We ran r2SCAN+rVV10 on the reaction O-Zr(C5H5)(NMe2)2* + O3 → O-Zr(NMe2)2(C5H5O3)* (oxidant's insertion; following O-H* + ZrCp(NMe2)3 → O-Zr(C5H5)(NMe2)2* + HNMe2; the grafted Zr is bonded to one O of the surface) on α-cristobalite SiO2(101) with 4.9 single silanols per nm² (1.63 nm² cell) (remark: an electron probably moves on adsorption; the surface has already gained unpaired spins) and found that its zero-point vibrational contribution to the activation energy out of the adsorbed precursor state is 0.00 eV and its ΔZPE_ads before reaction is 0.03 eV.
When the reaction Si-H* + AlCl3 → Si-AlCl2* + HCl (ligand exchange on a hydrogen-ended surface) on Si(111) with each surface Si atom capped by one hydrogen atom (calculated in a cell of 1.15 square nanometers) is calculated with r2SCAN+rVV10, the ZPVE correction to ΔE‡ referenced to the adsorbed reactants is -0.08 eV, the zero-point energy of the transition state relative to that of the isolated reactants is -0.08 eV, the ZPE correction to E$_{ads}$ (before reaction) is 0.00 eV and the ΔZPVE from isolated reactants to isolated products is -0.05 eV.
When the reaction SiH2Cl2(g) → SiH2Cl* + Cl* (dissociative adsorption) at two bonded surface atoms (bare Ge and bare Ge) on H-terminated Si(110) except at the reaction site (cell cross-section 1.25 nm² parallel to the surface) is calculated with r2SCAN+rVV10, the zero-point vibrational contribution to the activation energy out of the adsorbed precursor state is -0.01 eV, the ΔZPE of the transition state relative to the separated reactants is 0.00 eV, the ΔZPE_ads before reaction is 0.02 eV and the ZPE(product) − ZPE(separated reactants) is 0.03 eV.